DFT results

With transition-state theory on rev-vdW-DF2//r²SCAN+rVV10 (no better than guessing on published processes), we obtain for the initial uptake of Mo(C6H6)2 after the inhibitor acetic acid (100 Pa; a layer with a one-molecule gap in each cell wherever it stays) on clean Mo(110) vs. amorphous SiO2 with 4.1 OH/nm² (p_precursor = 10 Pa) (remark: this method missed its lab check on sticking probabilities; first steps on ideal surfaces, not a film's selectivity; one patch of a glass that a learned potential made; the slab has a lower form; this approach missed its lab check on selectivity; uptake on SiO2 is rough) a log10[uptake rate on Mo(110) / uptake rate on SiO2] at 150 °C of 19.3.